Simulation summary

Compound  Space group  Functional  Result
Ru$_{2}$AlSn  P4/mmm  r²SCAN  EFG V$_{zz}$ (Ru) -0.66 ×10²¹ V/m²; Ru-site field-gradient asymmetry parameter 0.00; magnitude of C$_{Q}$(Ru) 7.36 MHz; frequency of the uppermost Ru NQR line 2.21 MHz; EFG V$_{zz}$ (Al) 0.34 ×10²¹ V/m²; Al-site field-gradient asymmetry parameter 0.00
ZrMnAl  Amm2  r²SCAN  average Bader volume of Zr 16.8 Å^3; average Bader volume of Mn 18.1 Å^3; average Bader volume of Al 16.9 Å^3
K2WBr2Cl4  I4/m  r2SCAN+U+rVV10  maximum spin moment within an atomic sphere 1.26 μ_B
TaIr$_{2}$  C2/m  r²SCAN  electronic density of states N(E$_{F}$) with SO coupling 0.62 per eV per atom; cohesive energy with SOC 7.43 eV per atom
Hf$_{2}$PtGa$_{2}$  P4/mbm  r²SCAN  density of electronic states at ε$_{F}$ 0.31 per eV per atom
Zr2NbIr9  P4/mmm  r²SCAN  minimum Ir–Ir interatomic distance 2.74 Å; minimum niobium–iridium bond distance d$_{min}$ 2.74 Å; minimum zirconium–iridium bond distance d$_{min}$ 2.78 Å
SmNiSi$_{2}$  Cmcm  r²SCAN  minimum nickel–silicon bond distance d$_{min}$ 2.28 Å; minimum samarium–silicon bond distance d$_{min}$ 3.06 Å
Li2CeMoO4  I-4m2  r2SCAN+U  in-plane electron effective mass m*$_{ab}$ 0.47 m0
LaPd5P  P4/mmm  r²SCAN  density of electronic states at ε$_{F}$ 0.38 per eV per atom
La2Cu  Cmcm  r²SCAN  lightness (L*) 85; CIELAB red-green coordinate a* 0.00; CIE b* 7; CIELAB chroma C* 7
BaZn2V2O8  R-3  r²SCAN  11 component of the elastic stiffness tensor in Voigt notation 178 GPa; 12 component of the elastic stiffness tensor in Voigt notation 82.4 GPa; 13 component of the elastic stiffness tensor in Voigt notation 48.2 GPa; 33 component of the elastic stiffness tensor in Voigt notation 70.9 GPa; 44 component of the elastic stiffness tensor in Voigt notation 42.8 GPa; 14 component of the elastic stiffness tensor in Voigt notation -8.8 GPa
PtSbTe  Pmn2$_{1}$  r2SCAN+rVV10  maximum ρλ over the transport axes 17.6 ×10⁻¹⁶ Ω m²